DFT results

wz-AlN with Y on 16.7% of all cation sites, added plane by plane to adjacent (0001) layers, stress-free, Al40Y8N48 cell by r2SCAN+rVV10 → theoretical density 3.705 g/cm^3, effective polar phonon frequency perpendicular to c 585 cm⁻¹, effective IR-active phonon frequency for E ∥ c 566 cm⁻¹
HCl on fluorinated wurtzite ZnO(0001) (5.6 bridging F/nm²), coverage 0.92 per nm², reacted: split into Cl (on Zn) and H (on O), 1 Cl-H bond opened by rev-vdW-DF2//r2SCAN+rVV10 (remark: not checked against measurements; the slab has an unscreened polarization field) → adsorption energy with surface reaction, referenced to the gas-phase molecule (exothermic negative) -1.22 eV
near-interface Si dangling bond with three Si neighbours in HfO2/SiO2/Si(001), 0.4 Å into the Si from interface 1, the upper (001) face of Si against SiO2, total charge 0, reaction: Si-H → bare Si + H in a nearby bond by DFT (r2SCAN) (remark: one path at one site in one model; the same calculation in HSE06 missed its lab check) → forward activation energy 2.42 eV
monoclinic HfO2 [P21/c, monoclinic], Re dopant on a Hf site, net spin 1 μB at charge +2 and 2 μB at charge +1 by hybrid DFT (HSE06) (remark: such values missed their lab check) → PL band width W(0 K) for electron capture by the +2 state 0.54 eV
aqueous cleavage of the Si-Si bond of SiH3-SiH3 (a cluster model of silicon) by water (helped by H3PO4), 3 further explicit waters, etchant at 1 mol/L, direct path with no adduct by LC-ωPBE-D3(BJ)/SMD//B3LYP-D4 (remark: this method missed its lab check; the change with temperature is unreliable) → base-10 logarithm of the per-bond Eyring rate in s⁻¹ at 80 °C and an etchant concentration of 1 mol L⁻¹ -11.4, base-10 logarithm of the per-bond Eyring rate in s⁻¹ at 160 °C and an etchant concentration of 1 mol L⁻¹ -8.6
amorphous SiO2 with 4.1 OH/nm², reaction O-[C3H9Si]* + MoCp2H2 → O-MoH(C5H5)2* + [C3H9Si]H (MoCp2H2 = bis(cyclopentadienyl)dihydridomolybdenum) at a full inhibitor layer of (dimethylamino)trimethylsilane (bound by SiMe3(NMe2) + H* → SiC3H9* + C2H7N; 2.8 per nm²), less one molecule per cell,, 1.45 nm² cell by ωB97M-V//r2SCAN+rVV10 (remark: not checked against measurements; from a constrained structure, not a true saddle; one patch of a glass that a learned potential made; the slab has a lower form) → transition-state energy referenced to the reactants at infinite separation 2.53 eV, ETS − EIS, with the adsorbed state as initial state (IS) 3.32 eV
gaseous Fe(PF3), name: (trifluorophosphine)iron by B2GP-PLYP-D3(BJ)//ωB97X-D3(BJ) (remark: not checked against measurements; a ground state's spin is unsure; spin-contaminated) → VEA 0.78 eV, electron affinity (adiabatic) 0.86 eV
gaseous NHCl2, name: dichloroamine by r2SCAN-D4//ωB97X-D3(BJ) (remark: this method's mean absolute error is over its lab check's limit) → VIE 10.03 eV
Σ9 (114)[1-10] symmetric tilt grain boundary in rock-salt ZrN by r2SCAN + Landauer transport (remark: this method missed its lab check on pure metals' clean boundaries; may not be converged) → RA_↑ 5.98 fΩ m², AR_↓ 6.57 fΩ m²
an isolated pair of neutral Zr and Sb atoms, lowest electronic state found, head-on collision, by centre-of-mass energy by scalar-relativistic ωB97M-V (remark: not checked against measurements) → distance of closest approach at 1000 eV 0.702 angstrom, distance of closest approach at 3000 eV 0.4967 angstrom
Si, Ga-vacancy complex, charge 0, spin 1/2, about Cs symmetry, nucleus: Si with 4 Si at 2.36 Å, 3.83 Å from the atom with the most spin by PBEsol on HSE06 geometries → local spin population from Voronoi analysis 0.031 electrons
gas-phase dissociation SiMe2(OH) → SiMe2 + OH by PBE0-D3(BJ)//ωB97X-D3(BJ) (remark: not checked against measurements) → bond strength (BDE, 0 K) 4.36 eV
wurtzite ZnO with 8.33% Li and 8.33% Al on the cation sublattice, stress-free, one quasi-random Zn40Li4Al4O48 cell by DFT (r2SCAN) (remark: the same calculation in HSE06 missed its lab check) → theoretical Eg (counting any defect levels) 1.33 eV
amorphous Ta2O5 with 4.7 OH/nm², MoO2Cl2 adsorbed on a full inhibitor layer of butylphosphonic acid (bound by BuPO3H2 + OH* → PC4H10O3* + H2O; 4.7 per nm²), less one molecule per cell,, 1.27 nm² cell by rev-vdW-DF2//r2SCAN+rVV10 (remark: not checked against measurements; one patch of a glass that a learned potential made; the reference layer relaxed to a lower form; the slab has a lower form) → energy change on adsorption of the intact molecule (negative if bound) -1.00 eV
a-InGaZnO4, O atom (bonded to 2 In and 1 Ga; 2.21 Å from the defect) at an O vacancy holding two H (charge 0; as two H on metals; the missing O was bonded to 3 In and 1 Zn; nearest metals In at 1.8 Å, Zn at 2.0 Å, In at 2.2 Å, In at 2.6 Å and Ga at 3.5 Å) by LAK on r2SCAN geometries (remark: such values missed their lab check; a learned potential made the glass; includes a lasting rearrangement of the glass) → C_Q(¹⁷O) 6.06 MHz
Zr2PdH2 [I4/mmm], r2SCAN structure by r2SCAN + Boltzmann transport with a constant mean free path (remark: this method missed its lab check; the bands' parts of the mean Hall coefficient nearly cancel, so unequal scattering could change even its sign) → weak-field ordinary Hall coefficient at 295 K with the magnetic field along the a axis -1.28 ×10⁻¹⁰ m³/C, ordinary Hall resistivity per unit field ρH/B at 295 K for weak B along c (negative for electron-like conduction) 0.142 ×10⁻¹⁰ m³/C, direction-averaged ordinary low-field Hall coefficient RH at 295 K (negative for electrons) -0.808 ×10⁻¹⁰ m³/C
In1 P1, As dopant on an In site by hybrid DFT (HSE06) → PL band width W(300 K) for electron capture by the +2 state 0.30 eV
cubic diamond (C), substitutional Al atom, charge 0, spin 1/2, about C3v symmetry, nucleus: C with 4 C at 1.53 to 1.55 Å, 2.34 Å from the atom with the most spin, mean of 3 alike by PBEsol on HSE06 geometries → A_iso(¹³C) 13.0 MHz, ¹³C anisotropic hyperfine parameter b (A∥ = a + 2b) 4.87 MHz, local spin population from Voronoi analysis 0.034 electrons
zinc blende Si0.5Ge0.5, B dopant on a Ge site adjacent to H in an interstitial position, an ordered alloy, charge -1, spin 1/2, about C3v symmetry, nucleus: Si with 4 Ge at 2.40 Å, 8.09 Å from the atom with the most spin, mean of 3 alike by DD-PBE0 on HSE06 geometries (remark: this charge is never the stable one; probably depends on the cell's size; the isotropic part lacks core polarization) → ²⁹Si isotropic hyperfine coupling constant -18.7 MHz, ²⁹Si anisotropic HFCC A_aniso (A∥ = A_iso + 2A_aniso) -0.67 MHz
gas-phase electron-impact dissociative ionization e + NbCl5 → NbCl4⁺ + Cl + 2e by CCSD(T)//ωB97X-D3(BJ) (remark: not checked against measurements) → reaction threshold energy from thermochemistry at 0 K 10.62 eV
gas-phase dissociation Ge(OMe)4⁻ → Ge(OMe)3 + OCH3⁻ by ωB97M-V//ωB97X-D3(BJ) (remark: not checked against measurements) → fragmentation energy at 0 K 2.35 eV
gas-phase dissociative electron attachment e⁻ + GeMe2(OH)2 → GeMe2(OH) + OH⁻ by ωB97M-V//ωB97X-D3(BJ) (remark: not checked against measurements) → reaction threshold energy from thermochemistry at 0 K 2.88 eV
a-SiN:H with 20 at.% H (Si44N62H26 model), one Kr atom, at one cell's bottleneck, in a ring of 7 Si and 7 N atoms, centred 1.42 Å from the nearest atom of the undisturbed glass, closest contact Kr to H 2.19 Å, at the transition state by r2SCAN+rVV10 (remark: the glass is a bond-switching model; bonds of the glass change) → highest harmonic frequency of the guest (host atoms fixed) 250 cm⁻¹, 2nd highest harmonic frequency from the guest-only partial Hessian 160 cm⁻¹
dissociation of adsorbed CHCCHC into 2 adsorbed CHC on Ir(211) by RPBE//rev-vdW-DF2 → forward activation barrier from the adsorbed reactant 1.35 eV